{"compound": "the reaction BHI* → BH* + I* on Mo(110)", "method": "rev-vdW-DF2", "remark": "this method missed its lab check; no saddle, as the path falls straight to the products", "maximum energy along the proposed reaction path, relative to the adsorbed reactant [eV]": 0.00}
{"compound": "the reaction Ru(cyclo[C(CH2CH2)CHCHCHCHCH])(chd)* → Ru(chd)* + cyclo[C(CH2CH2)CHCHCHCHCH]* on Ru(10-15)", "system": "chd: 1,3-cyclohexadiene", "method": "optB88-vdW//rev-vdW-DF2", "remark": "the same calculation in rev-vdW-DF2 missed its lab check; a bond is so stretched that an adsorbate may be little more than its pieces; no saddle, and the path may rise further; the top lies below the separated reactants or products", "maximum energy along the proposed reaction path, relative to the adsorbed reactant [eV]": -0.02}